DFT results

We ran TASK on Si7Ge (I-42m) and found that its calculated Eg^dir is 1.156 eV.
When Y2S2Se (Immm) (+2.25% shear strain between [010] and [100]) is calculated with DFT-HSE06, the calculated Eg^dir is 3.173 eV.
We ran DD-RSH-CAM on In2SSe2 (Cm) and found that its calculated Eg^dir is 1.535 eV.
We ran QSGW on MgAl2Se4 (I-42m) (+1.5% biaxial strain in the (001) plane) and found that its calculated Eg^dir is 4.041 eV.